Calculations on NbSi8Ti3 (Cm, #8) with r2SCAN-L yield a density of states within about 0.4 eV of the Fermi level of 0.353 states/eV per atom. Calculations on AuLiY (Cm, #8) with OFR2 yield a density of states within about 0.4 eV of the Fermi level of 0.720 states/eV per atom. With OFR2, we obtain for perovskite AlNTi3 a density of states within about 0.4 eV of the Fermi level of 0.980 states/eV per atom. With MS-PBEl, we obtain for Ti2BC (Amm2) a density of states within about 0.4 eV of the Fermi level of 0.365 states/eV per atom. With DFT (r2SCAN), we obtain for NbS4Ti (P-1, #2) a density of states within about 0.4 eV of the Fermi level of 0.454 states/eV per atom. Calculations on HfNbO4 (I4_1md, #109) with PBEsol+SOC yield a density of states within about 0.4 eV of the Fermi level of 0.512 states/eV per atom. With revTPSS, we obtain for rock-salt NSc a density of states within about 0.4 eV of the Fermi level of 0.037 states/eV per atom. With MS-PBEl, we obtain for Ag3Hf2TiZr6 (Cmmm, #65) (biaxially strained by +3% in the (001) plane) a density of states within about 0.4 eV of the Fermi level of 0.901 states/eV per atom. Calculations on TaMo5 (P2/m) with HSE03 yield a density of states within about 0.4 eV of the Fermi level of 0.425 states/eV per atom. With DFT (r2SCAN), we obtain for Ag4Al3GaZr4 (Imm2, #44) a density of states within about 0.4 eV of the Fermi level of 0.598 states/eV per atom and a highest zone-centre vibration of the computed cell of 317.3 cm⁻¹. With DFT-PBEsol, we obtain for Cd5Sn3Se8 (R-3m) a density of states within about 0.4 eV of the Fermi level of 0.152 states/eV per atom, a shear modulus (Hill average) of 26.10 GPa, a Young's modulus (Hill average) of 69.06 GPa, an elastic constant C11 of 99.67 GPa, an elastic constant C12 of 46.73 GPa and an elastic constant C13 of 50.53 GPa. With DFT (LDA), we obtain for HfIn3N4 (Pm-3m, #221) a density of states within about 0.4 eV of the Fermi level of 0.247 states/eV per atom and an energy of mixing from HfN and InN in the Fm-3m structure of 165.6 meV/atom. With HSE06+D3(BJ), we obtain for HfS2Se2V (P2/m, #10) a density of states within about 0.4 eV of the Fermi level of 0.124 states/eV per atom, a spin polarisation near the Fermi level of 63.04 % and a largest spin moment on one atom of 1.148 μB. Calculations on LaHf2Cd3In6 (C2/m) (on the lattice of LaHf2Zn3In6) with hybrid DFT (HSE06) yield a density of states within about 0.4 eV of the Fermi level of 0.274 states/eV per atom. With optB86b-vdW, we obtain for Rh9TiV2 (P-3m1, #164) a density of states within about 0.4 eV of the Fermi level of 0.737 states/eV per atom. With DFT (LDA), we obtain for OSc2Se (R-3m, #166) a density of states within about 0.4 eV of the Fermi level of 0.350 states/eV per atom. Calculations on Ca2NbO3 (C2/m, #12) with DFT-PBEsol (remark: doubtful: a missing or small moment may come from starting with too little spin, or none) yield a density of states within about 0.4 eV of the Fermi level of 0.251 states/eV per atom. With AM05, we obtain for Pd9Al2In (Immm) a density of states within about 0.4 eV of the Fermi level of 0.573 states/eV per atom. Calculations on MoRh (P4/mmm) with optPBE-vdW yield a density of states within about 0.4 eV of the Fermi level of 0.697 states/eV per atom. With hybrid DFT (HSE06), we obtain for GeV (P2_13, #198) a density of states within about 0.4 eV of the Fermi level of 0.383 states/eV per atom. Calculations on Al3As2Ga3N4 (P3m1, #156) with hybrid DFT (HSE06) yield a density of states within about 0.4 eV of the Fermi level of 0.081 states/eV per atom. With AM05, we obtain for PtV (P4/mmm, #123) a density of states within about 0.4 eV of the Fermi level of 0.855 states/eV per atom. Calculations on B6Mo2Ti3W (C2, #5) with rev-vdW-DF2 yield a density of states within about 0.4 eV of the Fermi level of 0.238 states/eV per atom. With HSE12, we obtain for Pd8TeS (P-4) a density of states within about 0.4 eV of the Fermi level of 0.316 states/eV per atom and an energy of mixing from Pd4S and Pd4Te in the P-421c structure of 6.080 meV/atom.